Simulation summary

With DFT-PBEsol, we obtain for Al2CaSi2 [P-3m1] a 300 K nanowire resistivity for a square cross section 8 nm on a side of 72.9 μΩ cm.

With DFT-PBEsol, we obtain for fluorite-type scandium dihydride a 300 K nanowire resistivity for a square cross section 8 nm on a side of 20.0 μΩ cm.

With DFT-PBEsol, we obtain for Ba2Cu2I [P-6m2] a 300 K nanowire resistivity for a square cross section 8 nm on a side of 52.1 μΩ cm.

With DFT-PBEsol, we obtain for Ca2CdMg [Fm-3m] a 300 K nanowire resistivity for a square cross section 8 nm on a side of 23.0 μΩ cm and a phonon-limited resistivity–density product at 300 K of 39.7 μΩ cm g/cm³.

Calculations on Cu3Pd4Zn [Im-3m] with DFT-PBEsol yield a 300 K nanowire resistivity for a square cross section 8 nm on a side of 26.7 μΩ cm.

Calculations on In2Ni3S2 [R-3m] with DFT-PBEsol yield a 300 K nanowire resistivity for a square cross section 8 nm on a side of 46.1 μΩ cm.

Calculations on MgPd5Se [P4/mmm] with DFT-PBEsol yield a 300 K nanowire resistivity for a square cross section 8 nm on a side of 39.2 μΩ cm.

Calculations on P2Ru2Sr [I4/mmm] with DFT-PBEsol yield a 300 K nanowire resistivity for a square cross section 8 nm on a side of 40.2 μΩ cm.